Na2Li3AuO4 (C2/m) / DFT-r2SCAN / computed minimum direct band gap with spin-orbit coupling: 2.48 eV